Calculated properties

## hydroxyl-covered α-Al$_{2}$O$_{3}$(0001) surface bearing 15.3 bridging OH groups nm⁻², reaction O-AlMe(OiPr)* + H2O2 → O-Al(OMe)(OiPr)* + H2O (oxidant's insertion; following O-H* + AlMe2(OiPr) → O-AlMe(OiPr)* + CH4; the grafted Al is bonded to one O and one OH of the surface), surface supercell of 1.37 nm²
transition-state theory on r²SCAN+rVV10 results
remark: not checked against measurements
log10 of the reaction rate per free site in s⁻¹ from the gas at 1 Torr and 400 °C: 4.5
base-10 logarithm of the rate constant (s⁻¹) at 100 °C, with the adsorbed state as the initial state: 6.0
base-10 logarithm of the rate constant (s⁻¹) at 200 °C, with the adsorbed state as the initial state: 7.4
base-10 logarithm of the rate constant (s⁻¹) at 300 °C, with the adsorbed state as the initial state: 8.3
base-10 logarithm of the rate constant (s⁻¹) at 400 °C, with the adsorbed state as the initial state: 9.0

## Ru$_{2}$Al$_{3}$ (I4/mmm), titanium diffusing by the vacancy mechanism, substitutional on the Al site, paired with V_Al
r²SCAN results
Q$_{Bader}$(Ti), lowest-energy state: 1.49 e
magnetic moment of the titanium atom in the minimum-energy configuration: 0 μB
defect-induced volume change upon relaxation, lowest-energy state: -4.1 Å³
shortest Ti-Ru distance in the lowest-energy state: 2.65 angstrom
shortest Ti-Al distance in the lowest-energy state: 2.77 angstrom

## gallium nitride (GaN), $\mathrm{Rh_{i}}$, charge 0, spin 1/2, about C1 symmetry, nucleus: Ga with 3 N at 1.87 to 2.23 Å and 1 Rh at 2.21 Å, 2.21 Å from the atom with the most spin
HSE results
⁶⁹Ga quadrupole coupling constant: 77.7 MHz
electric field gradient asymmetry parameter: 0.13
local spin population from Voronoi analysis: 0.004 electrons
integrated s spin density inside the atomic PAW sphere: 0.003 electrons
d-projected spin magnetization within the atom's PAW sphere: 0.001 electrons

## hydroxylated anatase TiO2(001), with 4.7 terminal OH per nm², reaction O-H* + AlCl3 → O-AlCl2* + HCl (first ligand exchange), 1.28 nm² cell
RPBE//r²SCAN+rVV10 results
remark: r2SCAN+rVV10 missed its lab check on barriers
E$_{a}$,fwd, largest local-minimum-to-saddle rise: 1.26 eV
apparent barrier referenced to separated reactants: -0.03 eV
reverse activation barrier, largest minimum-to-saddle rise: 0.81 eV

## Ta4N5 (I4/m), interstitial B, most stable site, B next to 3 N, B taken from B2H6 with release of H2
r²SCAN+rVV10 on rescaled r²SCAN geometries results
remark: not checked against measurements
solution energy E$_{sol}$ excluding zero-point energy: 2.95 eV
dissolution energy with r2SCAN zero-point correction: 2.65 eV

## HZO (HfZrO$_{4}$) (Pc), nearest-neighbor $\mathrm{Ta_{Hf}}$–$\mathrm{H_{i}}$ pair, ordered alloy, ground-state structure in each charge state
HSE results
remark: the supercell may bias an open shell's anisotropy; a charge isn't stable at this strain; not checked against measurements
defect level E(-1/-2) − E$_{v}$, (001) biaxial strain of +2%: 4.783 eV

## amorphous Ga-Zn oxide (Ga:Zn = 5:1), O atom (neighbours Ga at 1.85 Å (which has 4 O), Ga at 2.02 Å (4 O), Ga at 2.06 Å (5 O), Ga at 2.13 Å (6 O)), defect-free, quenched sample 8, 1 eV broadening, energy scale calibrated to ZnO's measured peak
LAK with a full core hole on r²SCAN geometries results
remark: not checked against measurements; a learned potential made the glass
O K-edge XAS peak cross-section (1st of 3 peaks): 1.36 Mb
O K-edge XANES peak height (absolute cross section, 2nd of 3 peaks): 1.03 Mb
peak absorption cross section σ$_{peak}$ at the oxygen K edge (3rd peak out of 3): 0.55 Mb

## gallium arsenide (GaAs), nearest-neighbor $\mathrm{N_{As}}$–$\mathrm{Va_{Ga}}$ pair, charge-state-specific ground-state geometry
HSE results
trace of the relaxation volume tensor for q = -3, E$_{F}$ at the VBM: -31.4 Å³
relaxation volume in charge state -3 with the Fermi level at the conduction band minimum: -88.1 Å³
dΔE_f/dε for (001) in-plane biaxial strain (positive in tension), q = -3, ε$_{F}$ = 0 at the VBM: 163 meV/%
dE_f/dε for uniaxial stress ∥ [110] (ε > 0 in tension, q = -3, E$_{F}$ = E$_{VBM}$, min. over orientations): 52 meV/%
strain coefficient of the formation energy (tension positive) for uniaxial loading along [110] with free lateral relaxation, most positive over orientations, charge -3, Fermi level at E$_{V}$: 108 meV/%

## Zn2SnO4 (P4122) with W on 6.25% of the Zn sites (1.5×10²¹ cm⁻³), periodic array of neutral dopants, site beside 6 O, at the undoped r2SCAN lattice, site symmetry 2, no spin-orbit coupling
r²SCAN results
remark: not checked against measurements
energy of the lowest majority-spin VBM-derived level relative to the undoped VBM: -0.450 eV
spectral weight of the lowest component of the split valence band maximum in the majority-spin channel: 10 %
ΔE on doping, 2nd-lowest split VBM level (majority spin): -0.086 eV
majority-spin spectral weight of the second-lowest level of the split valence band edge: 44 %
shift on doping of the third-lowest level into which the valence band edge splits, majority spin: 0.010 eV
percentage spectral weight of the third-lowest split VBM level, majority-spin channel: 29 %

## alpha-quartz silica, nearest-neighbor $\mathrm{N_{O}}$–$\mathrm{Zr_{Si}}$ pair, charge +1, atom: O with 1 N at 1.47 Å, 1 Si at 1.67 Å and 1 Zr at 2.66 Å, 1.4 Å from the defect
r²SCAN results
ground-state partial charge on oxygen from Bader analysis: -0.98 e
Bader charge difference Δq of O (defective minus pristine crystal): 0.64 e

## a-Ga-Zn-O (cation ratio Ga:Zn = 1:1), Ga atom (bonded to 4 O; 3.60 Å from the defect) at interstitial H (charge +1; as a hydroxyl; nearest metals Ga at 2.4 Å, Zn at 2.4 Å, Ga at 3.0 Å, Zn at 3.1 Å and Zn at 3.5 Å)
r²SCAN results
remark: such values missed their lab check; a learned potential made the glass
⁷¹Ga quadrupole coupling constant (C_Q): -13.1 MHz
quadrupolar asymmetry parameter η$_{Q}$: 0.43

## zinc oxide (ZnO), nearest-neighbor $\mathrm{Ag_{Zn}}$–$\mathrm{Si_{Zn}}$ pair, charge-state-specific ground-state geometry
DD-r²SCAN results
remark: not checked against measurements
trace of the relaxation volume tensor for q = +2, E$_{F}$ at the VBM: 6.4 Å³
relaxation volume in charge state +2 with the Fermi level at the conduction band minimum: 11.4 Å³
dΔE_f/dε for (001) in-plane biaxial strain (positive in tension), q = +2, ε$_{F}$ = 0 at the VBM: -166 meV/%
dE_f/dε for uniaxial stress ∥ [100] (ε > 0 in tension, q = +2, E$_{F}$ = E$_{VBM}$, min. over orientations): -67 meV/%
strain coefficient of the formation energy (tension positive) for uniaxial loading along [100] with free lateral relaxation, most positive over orientations, charge +2, Fermi level at E$_{V}$: -22 meV/%

## diamond-cubic Ge (Fd-3m), C on Ge's site next to C on Ge's site, net spin 1 μB at charge -1 and 0 μB at charge -2
DD-r²SCAN results
remark: the spin is unsure; the pair isn't bound at some charges; from an extrapolated curve; such barriers missed their lab check, and real ones can be far lower
classical barrier for hole capture at charge state -2 (configuration-coordinate diagram): 0.84 eV

## the aqueous cleavage of the Ge-O bond of Ge(GeH3)2(OH)-OGeH3 (a cluster model of germanium's native oxide) by water, 3 further explicit waters, in pure water, direct path with no adduct
LC-ωPBE-D3(BJ)/SMD//B3LYP-D4 results
remark: this method missed its lab check
ΔG$_{RC}$ relative to isolated reactants (T = 25 °C): 9.8 kJ/mol
G(TS) − G(separated reactants) at 25 °C for forming Ge-O, breaking Ge-O and transferring 2 H: 93.8 kJ/mol
G$_{rel}$ of the product complex (25 °C, reference: infinitely separated reactants): 17.1 kJ/mol

## Σ = 5 (210) symmetric tilt boundary about [001] in fcc copper decorated with substitutional tellurium, 1 Te atom per 0.14 nm² of GB, loaded normal to the GB at 0 K, lateral dimensions fixed, 30-site bicrystal, minimum width 3.6 Å, GB spacing 12 Å, strain relative to the clean bicrystal length, tension positive
r²SCAN results
remark: not fully relaxed; a rearranged structure's, as it has already given way in part
normal component of stress at 25.5% extension: 3.8 GPa
normal component of stress at 27% extension: 5.0 GPa

## 4H-silicon carbide (P6$_{3}$mc), nearest-neighbor $\mathrm{C_{Si}}$–$\mathrm{Sc_{Si}}$ pair, 4H, charge state 0, S = 1/2, hexagonal and quasi-cubic Si sites, approximately Cs symmetry
HSE results
N↑ − N↓ summed over all C atoms: 0.94 electrons
N↑ − N↓ summed over all Sc atoms: 0.01 electrons
N↑ − N↓ summed over all Si atoms: 0.05 electrons

## C-doped BAs (F-43m, 5.7×10²⁰ cm⁻³, 1.56% of As sites substituted), neutral dopants in a periodic supercell, undoped r2SCAN lattice parameters, without SOC
r²SCAN results
remark: not checked against measurements
root-mean-square matrix element for hole scattering by dopants, multiplied by the cell volume, at wavevector transfer 0.57 Å⁻¹ and 0.35 eV from the band edge: 15 eV Å³

## a single Co adatom at an A step (with a square microfacet) of Rh(111)
transition-state theory on PBEsol results
remark: the same calculation in r2SCAN+rVV10 missed its lab check on barriers
periphery-diffusion hopping rate per path along the foot of the step at 25 °C: 3.1 s⁻¹
periphery-diffusion hopping rate per path along the foot of the step at 100 °C: 920 s⁻¹
periphery-diffusion hopping rate per path along the foot of the step at 250 °C: 600000 s⁻¹
periphery-diffusion hopping rate per path along the foot of the step at 400 °C: 2.2e+07 s⁻¹

## amorphous In-Ga-Zn oxide (In:Ga:Zn = 1:1:4), H atom (neighbours Zn at 1.62 Å (which has 3 O), Zn at 1.69 Å (4 O); nearest O at 2.72 and 2.80 Å) at an O vacancy holding one H (charge -1; as H on metal; the missing O was bonded to 1 Ga and 2 Zn; nearest metals Ga at 1.6 Å, Zn at 1.7 Å, Zn at 2.3 Å, Zn at 3.1 Å and Zn at 3.2 Å)
LAK on r²SCAN geometries results
remark: such values missed their lab check, which had only other elements; a learned potential made the glass; metals trap two of the electrons, and in HSE06 such forms are almost never as stable as charge +1
²H QCC (C_Q): 0.081 MHz
quadrupolar asymmetry parameter η$_{Q}$: 0.28

## non-crystalline HfO$_{2}$ carrying 6.7 OH per nm² of surface, C atom (bonded to H and 2 C; one of 5 alike) of intact adsorbed PhSH, adsorption density 0.84 nm⁻²
r²SCAN ΔSCF on r²SCAN+rVV10 geometries results
remark: not checked against measurements; one small patch, and a learned potential made the glass
core-level C 1s binding-energy shift (relative to C bonded to H and 2 C in gaseous PhSH, a mean over 5 such atoms): -0.65 eV
initial-state part of the C 1s shift (relative to C bonded to H and 2 C in gaseous PhSH, a mean over 5 such atoms): 0.53 eV
final-state (screening) part of the C 1s shift (relative to C bonded to H and 2 C in gaseous PhSH, a mean over 5 such atoms): -1.18 eV

## a-In-Ga-O (cation ratio In:Ga = 2:1), In atom (bonded to 6 O; 3.56 Å from the defect) at an O vacancy (charge 0; the missing O was bonded to 2 In and 1 Ga; nearest metals In at 1.6 Å, Ga at 1.7 Å, In at 2.6 Å, In at 3.3 Å and In at 3.6 Å)
r²SCAN results
remark: not checked against measurements; a learned potential made the glass; with the core hole its sign may differ
In 1s BE shift (initial state only) vs. mean In BE of the defect-free film: -0.51 eV
initial-state chemical shift of the In 1s XPS binding energy from the same atom's defect-free value: 0.03 eV

## hafnium diffusing through bulk iridium
GGA-PBEsol results
remark: the same calculation in r2SCAN missed its lab check
energy barrier for migration of the pair formed by Hf on an Ir site and an Ir vacancy: 2.78 eV

## zirconia (ZrO$_{2}$) (Pca2$_{1}$), $\mathrm{Fe_{i}}$
DD-RSH-CAM results
remark: a lower state may be missing; less sure for a partly filled d or f shell; this method missed its lab check
charge-state transition level (4+/3+) referenced to the VBM: 0.46 eV
charge-state transition level (4+/3+) under the CBM: 6.02 eV
charge-state transition level (3+/2+) referenced to the VBM: 3.26 eV
charge-state transition level (3+/2+) under the CBM: 3.22 eV
charge-state transition level (2+/+) referenced to the VBM: 4.55 eV
charge-state transition level (2+/+) under the CBM: 1.93 eV

## O vacancy in the near-interface region of amorphous Al$_{2}$O$_{3}$ on a single WSe$_{2}$ layer, 4-coordinated site (all Al) in amorphous Al$_{2}$O$_{3}$, 4.1 Å away from interface 1
HSE06+D3(BJ) results
remark: one site in one model; shallow levels aren't counted; includes a wider rearrangement of the stack; a lower structure may be missing
charge state stable throughout the bandgap of single-layer WSe$_{2}$: 2 e

## cation-codoped polar orthorhombic HfO$_{2}$ containing Ba (6.25% of cation sites) and Nb (12.5% of cation sites), stress-free boundary conditions, one quasirandom Hf$_{26}$Nb$_{4}$Ba$_{2}$O$_{64}$ simulation cell, whole-cell polarization switching that swaps polar and spacer layers
r²SCAN results
remark: not checked against measurements
ferroelectric switching energy barrier: 26.8 meV per formula unit
energy difference between the reversed and initial states at fixed dopant positions: -11.2 meV per formula unit
spontaneous polarisation along c, taken as half the switched charge: 46.6 μC/cm2

## substitutional Zr on the Al site at the 180° domain wall lying in the (21$\bar{3}$0) plane of wurtzite AlN, IDB*, kink density 1 per 2.5 cells, wall displacement via kink migration, charge +1, wall coverage one defect per 123 Å²
HSE06 on r²SCAN+rVV10 geometries results
remark: not checked against measurements
DW migration barrier, defect-free, same wall area: 1.497 eV

## Pt(c-CH$_{2}$CH$_{2}$CHCHCH$_{2}$CHCHCH)(CH$_{3}$)$_{2}$* → Pt(CH$_{3}$)$_{2}$* + c-CH$_{2}$CH$_{2}$CHCHCH$_{2}$CHCHCH* on Pt(111)
harmonic transition-state theory on RPBE//rev-vdW-DF2 results
log10 of the site-normalized backward rate constant in s⁻¹ at unit coverages, 300 °C: 3.5

## amorphous InGaZnO$_{4}$ surface carrying 6.9 × 10¹⁴ OH/cm², band of the bend of OH bonded to Ga and Si (the higher in wavenumber of 2 such; one mode per cell) at the reacting site after the step O-SiH2(NHtBu)* + H2O → O-SiH2(OH)* + tBuNH2 (earlier: SiH2(NHtBu)2 binds at O-H and loses NHtBu as tBuNH2), simulation cell of 1.2 nm²
GGA-PBEsol results
remark: such values missed their lab check in r2SCAN+rVV10; one small patch, and a learned potential made the glass; the product may have lower forms
harm. freq.: 857 cm-1

## antipolar orthorhombic Pbca ZrO$_{2}$ with cation fractions of 6.25% magnesium and 6.25% tungsten, unstressed, disorder represented by a single Zr$_{28}$Mg$_{2}$W$_{2}$O$_{64}$ quasirandom cell
GGA-PBEsol results
remark: not checked against measurements
relative energy with respect to the ferroelectric Pca2_1 phase: -6.0 meV per formula unit

## a-C:H with a hydrogen content of 36 at.% (simulation cell C$_{96}$H$_{54}$), reaction C-C + HBr → C-Br + H-C of one molecule with one C-C bond, at one 1.57 Å bond picked as typical, with the attacked C bonded to 1 H and 3 C, and the leaving C to 4 C at angles of 98°, 104° and 121° to the bond, at the transition state
r²SCAN+rVV10 results
remark: the glass is a bond-switching model; the highest of 2 saddles; the product is barely a minimum
r(C_attacked···C_leaving): 2.66 angstrom
distance between the attacked C and the Br of the molecule: 2.38 angstrom
internuclear distance r from the transferred H to the Br of the attacking molecule: 2.62 angstrom
distance d(C–H) between the leaving and transferred atoms: 1.09 angstrom

## ruthenium (Ru) (P6$_{3}$/mmc), atomic Br_ads on the (0001) face, dense-packed B step with triangular microfacets, non-reconstructed (01$\bar{1}$9) vicinal with an A-B-A-B step sequence and 10.5 Å mean step spacing, fcc-site Br* at the step, bound to 2 Ru_edge and 1 Ru_terrace, one every 8.1 Å of step
GGA-PBEsol results
vertical distance above the unrelaxed step edge: 1.93 angstrom
lateral offset from the unrelaxed step edge toward the lower terrace: -0.72 angstrom
shortest Br-Ru interatomic distance: 2.55 angstrom

## Al(CH3)ClF adsorbed on Al/Ru-terminated RuAl(110)
optB88-vdW//rev-vdW-DF2 results
remark: the same calculation in rev-vdW-DF2 missed its lab check on binding energies
ΔG$_{ads}$ (harmonic approximation, 200 °C, 10 Pa): -0.62 eV
ΔG$_{ads}$ (harmonic approximation, 300 °C, 10 Pa): -0.35 eV
ΔG$_{ads}$ (harmonic approximation, 400 °C, 10 Pa): -0.08 eV